Simulation summary

We ran HSE06 on a neutral Pd-on-Li antisite (next to 4 Li and 4 Pd) in Li2PdSb (F-43m) (32-atom cell, from the pure elements) (remark: doubtful: it includes the strain energy of another functional's geometry) and found that its defect formation energy is 0.7 eV.

When the neutral Se vacancy (VSe) (site 2 of 3) in monoclinic Pt2Se3 (C2/m) (30-atom cell, Se-rich growth conditions) is calculated with rev-vdW-DF2, the defect formation energy is 2.1 eV.

When a neutral Si vacancy (site 5 of 5) in Ge2Si9C (Cm) (36-atom cell, from the pure elements) is calculated with optB88-vdW (remark: doubtful: it includes the strain energy of another functional's geometry), the defect formation energy is 1.7 eV.

When a neutral Fe antisite on the P site (FeP) in tetragonal GaFe5P (P4/mmm) (28-atom supercell, elemental reference states) is calculated with MACE-MPA-0 (machine-learned potential), the defect formation energy is 2.6 eV.

When a neutral Ti vacancy in TiMoMn4 (F-43m) (24-atom cell, from the pure elements) is calculated with LDA (remark: doubtful: it includes the strain energy of another functional's geometry), the defect formation energy is 4.1 eV.

We ran HSE06 on the neutral In vacancy (VIn) (site 2 of 2) in monoclinic In3Sc5N8 (P2/m) (32-atom supercell, elemental reference states) (remark: doubtful: it includes the strain energy of another functional's geometry) and found that its defect formation energy is 6.5 eV.

We ran optB88-vdW on neutral Li in an interstitial position (Li_{i}) in tetragonal Ge2Si3 (I4_1) (40-atom cell, Ge-rich growth conditions) (remark: doubtful: it includes the strain energy of another functional's geometry) and found that its defect formation energy is 0.6 eV.

We ran rev-vdW-DF2 on neutral Li in an interstitial position (Li_{i}) in orthorhombic In4Se3S (Pmm2) (32-atom supercell, elemental reference states) (remark: doubtful: it includes the strain energy of another functional's geometry) and found that its defect formation energy is -0.7 eV.

We ran PBEsol on the neutral Al vacancy (VAl) (site 2 of 2) in monoclinic Al4Ga3N7 (C2/m) (42-atom supercell, elemental reference states) and found that its defect formation energy is 7.1 eV.

We ran PBEsol on a neutral Mg antisite on the Ga site (MgGa) in hexagonal GaPt2Mg (P6_3/mmc) (32-atom supercell, elemental reference states) and found that its defect formation energy is 0.3 eV.

When a neutral Nb antisite on the K site (NbK) in orthorhombic NbKO3 (30-atom supercell, elemental reference states) is calculated with AM05 (remark: doubtful: it includes the strain energy of another functional's geometry), the defect formation energy is 3.0 eV.

When a neutral As antisite on the P site (AsP) (site 1 of 2) in orthorhombic Al4P3As (Pmm2) (32-atom supercell, elemental reference states) is calculated with SG4, the defect formation energy is 0.3 eV.

When a neutral In interstitial in In3Ga4AlAs8 (Cm) (32-atom cell, from the pure elements) is calculated with HSE06 (remark: doubtful: it includes the strain energy of another functional's geometry), the defect formation energy is 3.5 eV.

We ran PET-MAD-S 1.6 (machine-learned potential) on a neutral Pt interstitial in ZrPt5As (P4/mmm) (28-atom cell, from the pure elements) and found that its defect formation energy is 2.0 eV.

When the neutral Ga vacancy (VGa) (next to 6 Hf and 8 Pd) in trigonal Ga2Pd3Hf (P-3m1) (36-atom supercell, elemental reference states) is calculated with PET-OMAD-S (machine-learned potential), the defect formation energy is 2.3 eV.

We ran HSE06 on a neutral P antisite on the Cl site (PCl) in tetragonal Cu4La5P4O4Cl2 (I4/mmm) (38-atom supercell, elemental reference states) (remark: doubtful: it includes the strain energy of another functional's geometry) and found that its defect formation energy is 6.3 eV.